Simulation summary

Y$_{3}$Si$_{6}$N$_{11}$ in P4bm ((001) biaxial strain, ε = +1%) was studied in MACE-MPA-0 (machine-learned potential), where its energy relative to the unstrained cell equals 2.628 meV/atom and its mean in-plane stress, positive in tension equals 3.435 GPa.